compound	symmetry	system	functional	remark	result
wurtzite-type GaN with scandium on 16.7% of the cation sites, segregated to every second (0001) plane	-	supercell of Ga40Sc8N48, σij = 0 for all components	r2SCAN+rVV10	-	mean Bader charge of Ga 1.65 e; mean Bader charge of Sc 1.89 e; mean Bader charge of N -1.69 e
vacuum-separated HfO2 (001) slab containing 6 cation layers and constructed from the monoclinic structure (space group P21/c)	-	HCl uptake: 1 per 26 Å² per face	one-shot HSE06 on r2SCAN+rVV10 orbitals and geometries	this method missed its lab check; sensitive to the arrangement of H; the k-mesh can miss a band edge	ionisation energy (from the bulk band edge, mean of both faces) 8.64 eV
reaction cyclo[CH2CH2CHCHCH]* → CpH* + H* on Si-terminated C49-TiSi2(021) (axes a < c < b)	-	-	r2SCAN+rVV10//rev-vdW-DF2	not checked against measurements	reaction energy (each species adsorbed separately) -0.03 eV
Cu(111)/bcc Ta(110) CSL heterointerface containing H	-	most stable site, 1 solute atom per 0.78 nm² of interface area, commensurate at 14:10 surface cells, rotation 10.2°, ε(Ta) = 3.1% and -2.7%	r2SCAN	an idealized interface, with no sites tried inside the Ta	shortest H-Ta distance from the solute 1.93 Å; Bader charge of the H solute -0.71 e; Voronoi volume of the H solute 10.3 Å³
Zn in place of one Co atom in the top plane of the ferromagnetic Co(0001) surface	-	-	BEEF-vdW on rescaled rev-vdW-DF2 geometries	the same calculation in rev-vdW-DF2 missed its lab check on pure metals	substitution energy (Zn taken from solid Zn, Co returned to ferromagnetic solid Co) -0.50 eV; segregation energy (from the like site 4.0 Å deep, negative if this site is favored) -0.71 eV
bulk SnO2 (P42/mnm) in which Br substitutes for 2.08 mol% of the O (dopant density 1.1×10²¹ cm⁻³)	-	periodic array of neutral dopants, at the undoped r2SCAN lattice, site symmetry m, no spin-orbit coupling	TASK on r2SCAN geometries	not checked against measurements; another form is close in energy, and other methods may prefer it	shift of the valence band edge on doping (aligned at the host's cores) -0.021 eV; spectral weight kept by the valence band edge 88 %; share of the valence band edge on Br 2.3 %; shift of the conduction band edge on doping (aligned at the host's cores) -0.039 eV; spectral weight kept by the conduction band edge 98 %; share of the conduction band edge on Br 1.3 %
ZrSi2	Cmcm	interstitial B	RPBE	not checked against measurements	formation energy relative to that of B's most stable site (extreme Zr-rich limit, where a native defect costs no energy) 2.87 eV; formation energy relative to that of B's most stable site (extreme Si-rich limit, where a native defect costs no energy) 1.39 eV; formation energy relative to that of B's most stable site (chemical potentials midway between their two extremes) 2.13 eV
Cu	Fm-3m	adsorbed atomic O on the (111) surface, unreconstructed, with the B step (close-packed, with a triangular microfacet), on the vicinal (332) surface with terraces 11.7 Å wide, one O per 7.6 Å of step, with O at the step, in an hcp hollow, bonded to 1 Cu of the step's edge and 2 Cu of the terrace	PBEsol	not checked against measurements; on a coarse k-mesh; may be a saddle	energy above its best site at the step 0.32 eV
aqueous cleavage of the Si-O bond of SiH2(OH)-OSiH3 (a cluster model of hydrogen silsesquioxane) by acid hydrolysis with H3O⁺	-	3 extra explicit H2O, [etchant] = 1 M, associative pathway	PBE0-D3(BJ)/SMD//B3LYP-D4	this method missed its lab check; probably too high, as the hydronium must stay beside the bond	Gibbs energy barrier at 25 °C (largest rise from the reactants or any minimum reached first) 77.6 kJ/mol; log10 of the Eyring rate per bond in s⁻¹ (25 °C, 1 mol/L of etchant) -0.8
pair of neutral Mg and Au atoms in vacuum	-	lowest state found, impact parameter b = 0, vs. Ecm	scalar-relativistic ωB97M-V	not checked against measurements	distance of closest approach (at 1000 eV) 0.557 Å; distance of closest approach (at 3000 eV) 0.3851 Å
base-centered orthorhombic (BCO) TiNi	-	relaxed using the r2SCAN functional, a the shortest axis and b the longest	LAK	-	ballistic conductance per area (across the (001) plane) 0.358 ×10¹⁵ S/m²; ballistic conductance per area (across the (100) plane) 0.401 ×10¹⁵ S/m²; ballistic conductance per area (across the (010) plane) 0.290 ×10¹⁵ S/m²; ballistic conductance per area (across the (110) plane) 0.393 ×10¹⁵ S/m²; ballistic conductance per area (across the (101) plane) 0.419 ×10¹⁵ S/m²; ballistic conductance per area (across the (011) plane) 0.351 ×10¹⁵ S/m²
RuAl(110) with 4.0 Cl per nm² on its terrace	-	etch step *AlCl2 + *Cl → AlCl3(g) (the Al is an adatom, and takes Cl from the terrace), 1.00 nm² cell	r2SCAN+rVV10	r2SCAN+rVV10's magnetism here may be an artefact	Bader charge of the reacting Cl atom at the transition state -0.68 e